Simulation summary

1. HfSiO4 (I41/amd, #141), F(O)-P(Si) pair, charge +1, spin 1/2, about Cs symmetry, nucleus: Hf with 7 O at 2.09 to 2.26 Å and 1 F at 2.22 Å, 3.52 Å from the atom with the most spin: HSE06 (remark: this charge is never the stable one) net spin on the atom (in its Voronoi cell) 0.011 electrons, net p spin on the atom (in its PAW sphere) 0.001 electrons, net d spin on the atom (in its PAW sphere) 0.010 electrons
2. fluorinated monoclinic ZrO2(-111), with 18.0 F per nm², ligand transfer F* + SiCl4 → Cl* + SiFCl3, which hands Cl to a top Zr atom (originally bonded to 5 F and 3 O; already with 1 Cl in place of as many F), 1.33 nm² cell: rev-vdW-DF2//r2SCAN+rVV10 (remark: not checked against measurements; the product has a lower form; the starting surface has a lower form; the surface is metastable, as it has a lower form) reaction energy (from the separated reactants to the separated products) 1.10 eV, desorption energy of the gaseous product 0.72 eV